First-principles data

tetragonal yttrium disilicide by DFT (PBEsol) => density of states within about 0.4 eV of the Fermi energy 0.429 states/eV per atom
NiAgS4 (space group P2/c), neutral Ni-on-Ag antisite, 24-atom cell by AM05 => density of states within about 0.4 eV of the Fermi energy 0.498 states/eV per atom
ordered Sc₃Ga₀.₂₅Al₀.₇₅ (space group P4/mmm), neutral scandium vacancy (site 3 of 5), 32 atoms per supercell by HSE06 hybrid DFT => density of states within about 0.4 eV of the Fermi energy 1.020 states/eV per atom
Pb₂HfNbO₆ (space group I4mm) by MS2 => density of states within about 0.4 eV of the Fermi energy 0.394 states/eV per atom